Simulation summary

At the GGA-PBEsol level, Mo3 W4 (C2/m) shows an average DOS within approximately ±0.2 eV of the Fermi level of 0.525 states/eV per atom, a Hill-averaged shear modulus G_H of 145.1 GPa, a Young's modulus (Voigt–Reuss–Hill average) of 375.8 GPa, a Poisson's ratio (Hill) of 0.295, a longitudinal acoustic velocity (polycrystalline average) of 5.649 km s⁻¹ and a transverse elastic wave velocity in the polycrystal of 3.048 km s⁻¹. At the HSE06 level, substitutional tantalum on the scandium site in Ni1 Sc1 Ti1 (Pnma) (site fraction 1/8) shows a substitution energy E_sub of 0.89 eV. According to r2SCAN+SOC, Ti substituting for V in Hf2VN3 (P-3m1) (1 in 4) (remark: doubtful) has an average DOS within approximately ±0.4 eV of the Fermi level of 0.432 states/eV per atom. According to LDA, C15 NbCo2 (Fd-3m) has an average DOS within approximately ±0.4 eV of the Fermi level of 1.549 states/eV per atom. At the r²SCAN level, substitutional zinc on the copper site in Cu1 Sb1 Yb1 (P63/mmc) (site fraction 1/8) (remark: doubtful) shows a substitution energy E_sub of 0.53 eV. At the GGA-PBEsol level, N substituting for O (site 2 of 6) in MgZnO2 (Pm) (1 in 16) shows a total spin moment per cell of 0.999 μB and a largest on-site spin moment of 0.447 μB. According to PET-MAD-S 1.6 (machine-learned potential), the neutral barium vacancy (next to 3 Ag) in Ag3 Au1 Ba8 (R-3m) (24-atom simulation cell, with respect to the elemental phases) has an energy of formation of 1.41 eV. According to r²SCAN, a (11-20) film of CsReCl6 (about 14 Å thick (on the ordered crystal's own axes), with I for the outermost Cl) has a WF of 6.30 eV. At the r²SCAN level, PdNi5 (P-6m2) shows a V/N of 11.5 Å^3/atom. At the r²SCAN level, the (0 0 1) face of Ru6 Ta1 Ti5 (Immm) (6.5 Å thin film) (remark: doubtful) shows an average DOS within approximately ±0.2 eV of the Fermi level of 0.672 states/eV per atom. At the HSE06 level, a (100) surface slab of Ni1 Rb2 Sb2 (about 7 Å thick, orientation given in the ordered crystal's axes, with arsenic in place of the outermost antimony) shows an EA of 1.00 eV. At the r²SCAN level, the (0001) face of In3 Sc1 Ti3 (P63/m) (9.4 Å thin film) shows a mean nearest-neighbour distance of 2.846 Å, a z_max − z_min of the slab's atomic positions of 7.413 Å and a shortest interatomic contact of 2.756 Å.